Computed values

Within dielectric-dependent PBE0, the a-Hf0.6Sm0.4O1.8/GaN interface (remark: a learned potential made the glass; 4f levels left out) is found to have a calculated insulator gap of 5.967 eV.
the a-Al0.9Mg0.1O0.88N0.38/GaN interface was studied in dielectric-dependent PBE0 (remark: a learned potential made the glass), where its calculated insulator gap equals 5.503 eV.
the a-Ho0.8Ta0.2O1.7/GaN interface was studied in dielectric-dependent PBE0 (remark: a learned potential made the glass; 4f levels left out), where its calculated insulator gap equals 5.861 eV.
the a-Ta0.7La0.3O2.2/Si interface was studied in dielectric-dependent PBE0 (remark: a learned potential made the glass; this method failed its lab check), where its calculated insulator gap equals 5.723 eV.
Within dielectric-dependent PBE0, the a-Al0.6Ti0.4O1.7/GaN interface (remark: a learned potential made the glass) is found to have a calculated insulator gap of 5.853 eV.
the a-Hf0.8P0.2O2.1/monolayer WSe2 interface was studied in dielectric-dependent PBE0 (remark: a learned potential made the glass; this method failed its lab check), where its calculated insulator gap equals 6.956 eV.
the a-In0.8Mg0.2O1.4/GaN interface was studied in dielectric-dependent PBE0 (remark: a learned potential made the glass), where its calculated insulator gap equals 2.831 eV.
Within dielectric-dependent PBE0, the a-Pr2Zr2O7/GaN interface (remark: a learned potential made the glass; 4f levels left out) is found to have a calculated insulator gap of 5.555 eV.
Within dielectric-dependent PBE0, the a-Sc0.7Si0.3O1.41N0.16/Ge interface (remark: a learned potential made the glass; this method failed its lab check) is found to have a calculated insulator gap of 5.894 eV.
the a-InTaO4/monolayer MoS2 interface was studied in dielectric-dependent PBE0 (remark: a learned potential made the glass; this method failed its lab check), where its calculated insulator gap equals 4.713 eV.
Within dielectric-dependent PBE0, the a-Ga0.8Al0.2O1.5/monolayer MoTe2 interface (remark: a learned potential made the glass; this method failed its lab check) is found to have a calculated insulator gap of 5.012 eV.
Within dielectric-dependent PBE0, the a-Zr0.6Y0.4O1.8/4H-SiC interface (remark: a learned potential made the glass) is found to have a calculated insulator gap of 5.690 eV.
Within dielectric-dependent PBE0, the a-Zn0.8Si0.2O0.73N0.31/GaN interface (remark: a learned potential made the glass) is found to have a calculated insulator gap of 3.339 eV.
Within dielectric-dependent PBE0, amorphous GaLaO3 on 4H-SiC (remark: a learned potential made the glass) is found to have a calculated insulator gap of 5.276 eV.
the a-BeSiO3/4H-SiC interface was studied in dielectric-dependent PBE0 (remark: a learned potential made the glass), where its calculated insulator gap equals 8.983 eV.
Within dielectric-dependent PBE0, amorphous Al0.6Ti0.4O1.7 on InGaAs2 (remark: a learned potential made the glass; this method failed its lab check) is found to have a calculated insulator gap of 5.853 eV.